Calculated properties

crystal & space group & case & method & remark & result \\
\hline
m-O$_{2}$Zr & - & Os-for-Zr substitution, charge +3, spin 1/2, about C1 symmetry, nucleus: Zr with 7 O at 2.04 to 2.30 Å, 3.48 Å from the atom with the most spin & HSE06 & not checked against measurements & quadrupole coupling eQVzz/h of ⁹¹Zr -36.5 MHz; field-gradient asymmetry η 0.67 \\
ordered Hf$_{0.5}$Zr$_{0.5}$O$_{2}$ & Pc, monoclinic & Sc-for-Hf substitution, polar orthorhombic phase, Hf and Zr in alternate (001) planes, charge 0, spin 1/2, about C1 symmetry, nucleus: Zr with 7 O at 2.02 to 2.27 Å, 2.27 Å from the atom with the most spin & PBEsol on HSE06 geometries & a lower, rearranged state exists & quadrupole coupling eQVzz/h of ⁹¹Zr -29.7 MHz; net spin on the atom (in its Voronoi cell) -0.008 electrons \\